Calculated properties

atomic S on the Ni-terminated δ-Ni2Si(100) surface, cell convention b < a < c, S, 1.9 nm⁻², minimum-energy site by r2SCAN+rVV10 on rescaled rev-vdW-DF2 geometries (remark: the same calculation in rev-vdW-DF2 missed its lab check on pure metals; the clean slab may be magnetic) → E$_{ads}$(S) vs. H$_{2}$S(g) − H$_{2}$(g) (exothermic if < 0) -1.60 eV
one molecule of NO on freestanding holey graphene with one carbon hexagon removed and the 6 C atoms bordering the hole exchanged for N by HSE06-D3(BJ) on r2SCAN+rVV10 geometries (remark: r2SCAN+rVV10 missed its lab check on the few such cases measured; may not be converged) → physisorption energy E$_{phys}$ (negative if exothermic) -0.030 eV
atomic S on the ferromagnetic Co(0001) surface, lowest-energy site at a coverage of 2.1 S/nm² by r2SCAN+rVV10 on rescaled rev-vdW-DF2 geometries (remark: the same calculation in rev-vdW-DF2 missed its lab check on pure metals) → E$_{ads}$(S) vs. H$_{2}$S(g) − H$_{2}$(g) (exothermic if < 0) -1.98 eV
atomic fluorine on Ti(0001), lowest-energy site at a coverage of 1.9 F/nm² by r2SCAN+rVV10 on rescaled rev-vdW-DF2 geometries (remark: the same calculation in rev-vdW-DF2 missed its lab check on pure metals; magnetic, but relaxed without spin) → F adsorption energy, reference gaseous HF minus one-half H$_{2}$, negative = exothermic -3.29 eV
atomic N on the Ni/Si-terminated NiSi(010) surface, axes b < a < c, 1.7 N atoms/nm², most stable site by BEEF-vdW on rescaled rev-vdW-DF2 geometries (remark: the same calculation in rev-vdW-DF2 missed its lab check on pure metals) → adsorption energy for NH$_{3}$(g) + * → N* + 3/2 H$_{2}$(g) (negative if exothermic) -0.09 eV
H* on Al/Ru-terminated RuAl(110), lowest-energy site at a coverage of 1.3 H/nm² by BEEF-vdW on rescaled rev-vdW-DF2 geometries (remark: the same calculation in rev-vdW-DF2 missed its lab check on pure metals) → hydrogen adsorption energy E$_{ads}$ referenced to gas-phase 1/2 H$_{2}$ (negative values are exothermic) -0.49 eV
one H2S molecule on free-standing monolayer h-BN with a 13-atom hole (the three rings about one B) whose 9 rim atoms each carry one H by HSE06-D3(BJ) on r2SCAN+rVV10 geometries (remark: r2SCAN+rVV10 missed its lab check on the few such cases measured) → physisorption energy E$_{phys}$ (negative if exothermic) -0.320 eV
one O2 molecule on free-standing monolayer 1H-MoS2 with a vacancy of one Mo and three of its S neighbours (cut from the upper face) by rev-vdW-DF2 on r2SCAN+rVV10 geometries (remark: r2SCAN+rVV10 missed its lab check on the few such cases measured; the defect has reconstructed, with an atom moved to another site; the molecule can also react with the sheet) → adsorption energy in the physisorption well on the upper side, negative if bound -0.153 eV
atomic F on the Si/Ti-terminated C54-TiSi2(131) surface, a < b < c convention, 1.4 F nm⁻², ground-state site by RPBE on rescaled rev-vdW-DF2 geometries (remark: the same calculation in rev-vdW-DF2 missed its lab check on pure metals) → F adsorption energy, reference gaseous HF minus one-half H$_{2}$, negative = exothermic -1.83 eV
adsorbate-free InP(111)A in its (2×2) phase, reaction InCH3(g) → InCH3* (adsorption of a growth species), surface supercell of 1.80 nm² by RPBE//r2SCAN+rVV10 (remark: not checked against measurements) → adsorption energy E$_{ads}$ (negative if bound) -0.99 eV
atomic chlorine on Rh(111), lowest-energy site at a coverage of 1.8 Cl/nm² by rev-vdW-DF2 (remark: this method missed its lab check on pure metals) → Cl adsorption energy, reference gaseous HCl minus one-half H$_{2}$, negative = exothermic -1.35 eV
one Ar atom on free-standing monolayer 1H-MoS2 with a hole of one ring (three Mo and three S columns) by RPBE-D3(0) on r2SCAN+rVV10 geometries (remark: r2SCAN+rVV10 missed its lab check on the few such cases measured; the empty sheet may be in a higher spin state) → physisorption energy E$_{phys}$ (negative if exothermic) -0.206 eV
one Ar atom on free-standing graphene with a four-atom hole (one C and its three neighbours) by RPBE-D3(0) on r2SCAN+rVV10 geometries (remark: r2SCAN+rVV10 missed its lab check on the few such cases measured) → physisorption energy E$_{phys}$ (negative if exothermic) -0.072 eV
atomic Cl on the Ta(110) surface, 1.6 Cl atoms/nm², most stable site by BEEF-vdW on rescaled rev-vdW-DF2 geometries (remark: the same calculation in rev-vdW-DF2 missed its lab check on pure metals) → Cl adsorption energy, reference gaseous HCl minus one-half H$_{2}$, negative = exothermic -2.34 eV
atomic P on the W(100) surface, 1.2 P atoms/nm², most stable site by BEEF-vdW on rescaled rev-vdW-DF2 geometries (remark: the same calculation in rev-vdW-DF2 missed its lab check on pure metals) → adsorption energy for PH$_{3}$(g) + * → P* + 3/2 H$_{2}$(g) (negative if exothermic) -3.35 eV
adsorbate-free GaAs(111)A in its (2×2) phase, reaction P2(g) → P2* (adsorption of a growth species), surface supercell of 1.66 nm² by ωB97M-V//r2SCAN+rVV10 (remark: not checked against measurements) → adsorption energy E$_{ads}$ (negative if bound) -0.56 eV